monoclinic ZrO2 in P21/c, Ga on Zr's site next to Si on Zr's site, charge 0, spin 1/2, about C1 symmetry, nucleus: Zr with 7 O at 2.04 to 2.36 Å, 2.16 Å from the atom with the most spin / DD-PBE0 on HSE06 geometries (remark: a lower, rearranged state exists) / e²qQ/h (⁹¹Zr) 29.7 MHz / atomic spin population (Voronoi partitioning) -0.004 electrons